## ordered In₀.₅Ga₀.₅P₀.₅As₀.₅ (100) surface (space group Pmm2), 10.1 Å thick film
HSE results
specific surface energy: 0.62 J m⁻²

## RhNiCuZn (110) surface (space group F4̄3m), 8.2 Å thick film
r2SCAN+rVV10 results
specific surface energy: 2.06 J m⁻²

## Cu₂InSn (100) surface (space group Pmmn), 8.1 Å thick film
LDA results
remark: doubtful: it includes the strain energy of another functional's geometry
specific surface energy: 1.12 J m⁻²

## Cs₂NbSeCl₅ (100) surface (space group I4mm), 10.9 Å thick film
GGA-PBEsol results
specific surface energy: 0.09 J m⁻²

## TiAlV₂C₄ (010) surface (space group C2/m), 7.4 Å thick film
LDA results
remark: doubtful: it includes the strain energy of another functional's geometry
specific surface energy: 3.61 J m⁻²

## FePdNi4 (space group C2/m), (110) surface, 6.4 Å film
EAM (force field) results
specific surface energy: 1.89 J m⁻²

## Au2AgZn (space group P4/mmm), (110) surface, 6.3 Å film
r²SCAN results
specific surface energy: 0.96 J m⁻²

## Fe₂Ni₃Cu (110) surface (space group P4/mmm), 5.3 Å thick film
EAM (force field) results
specific surface energy: 1.70 J m⁻²

## Co₂PtNi₂ (101̄1) surface (space group R3̄m), 6.7 Å thick film
r2SCAN+rVV10 results
remark: doubtful: it includes the strain energy of another functional's geometry
specific surface energy: 2.48 J m⁻²

## BiAlTe₃ (010) surface (space group P2₁/m), 8.3 Å thick film
GGA-PBEsol results
specific surface energy: 0.21 J m⁻²

## Ba₂Cd (110) surface (space group I4/mmm), 8.9 Å thick film
HISS results
remark: doubtful: it includes the strain energy of another functional's geometry
specific surface energy: 0.37 J m⁻²

## WPd3 (space group Pmmn), (100) surface, 9.0 Å film
rev-vdW-DF2 results
remark: doubtful: it includes the strain energy of another functional's geometry
specific surface energy: 2.27 J m⁻²

## Na₄GaI₅ (100) surface (space group C2/m), 13.1 Å thick film
r²SCAN results
specific surface energy: 0.30 J m⁻²

## BaRh₂Zn₂ (100) surface (space group I4/mmm), 9.0 Å thick film
r²SCAN results
specific surface energy: 1.09 J m⁻²

## PtGeTe (010) surface (space group Pca2₁), 12.6 Å thick film
rev-vdW-DF2 results
specific surface energy: 0.74 J m⁻²

## NbRhAu (110) surface (space group I4mm), 7.1 Å thick film
PET-MAD-S 1.6 (machine-learned potential) results
specific surface energy: 1.76 J m⁻²

## O3-NaCoO₂ (112̄0) surface (space group R3̄m), 5.8 Å thick film
GGA-PBEsol results
remark: doubtful
specific surface energy: 1.58 J m⁻²

## Sr₂PdCuAs₂ (112̄0) surface (space group P6̄m2), 8.4 Å thick film
r²SCAN results
specific surface energy: 1.00 J m⁻²

## Sc₃Pt₂In (101) surface (space group P4/mmm), 12.6 Å thick film
HISS results
remark: doubtful: it includes the strain energy of another functional's geometry
specific surface energy: 1.50 J m⁻²

## Ru₄AuAl₅ (110) surface (space group P4/mmm), 6.4 Å thick film
LDA results
remark: doubtful: it includes the strain energy of another functional's geometry
specific surface energy: 2.43 J m⁻²

## Cs₃F₂Cl (101̄0) surface (space group P3̄m1), 11.4 Å thick film
HSE results
specific surface energy: 0.28 J m⁻²

## Ca₂MgPAs (100) surface (space group Cmc2₁), 8.4 Å thick film
GGA-PBEsol results
specific surface energy: 1.07 J m⁻²

## Ba₅P₄ (001) surface (space group Cmce), 4.2 Å thick film
mBEEF results
remark: doubtful: it includes the strain energy of another functional's geometry
specific surface energy: 0.45 J m⁻²

## VMnGa (110) surface (space group I4mm), 12.6 Å thick film
GGA-PBEsol results
specific surface energy: 1.90 J m⁻²

## ordered LiBa₀.₅Ca₀.₅P (112̄0) surface (space group P3̄m1), 6.6 Å thick film
HSE results
specific surface energy: 0.78 J m⁻²

## CaGa₃Al (100) surface (space group I4mm), 6.5 Å thick film
LDA+SOC results
remark: doubtful: it includes the strain energy of another functional's geometry
specific surface energy: 0.92 J m⁻²

## Ba8AuIn2 (space group C2/m), (001) surface, 7.6 Å film
r²SCAN results
specific surface energy: 0.48 J m⁻²

## Ir₃Ni (110) surface (space group Pmmm), 6.5 Å thick film
HSEsol results
remark: doubtful: it includes the strain energy of another functional's geometry
specific surface energy: 2.79 J m⁻²

## IrNi3 (space group P4/mmm), (110) surface, 7.3 Å film
PET-OMat-S (machine-learned potential) results
specific surface energy: 2.42 J m⁻²

## Mg₂NiCu (110) surface (space group Fm3̄m), 4.3 Å thick film
r²SCAN results
specific surface energy: 1.08 J m⁻²

## CsRb₂LaF₆ (010) surface (space group C2/m), 14.0 Å thick film
r2SCAN+SOC results
remark: doubtful: it includes the strain energy of another functional's geometry
specific surface energy: 0.18 J m⁻²

## K2OsO2Cl4 (space group I4/mmm), (101) surface, 10.8 Å film
GGA-PBEsol results
specific surface energy: 0.06 J m⁻²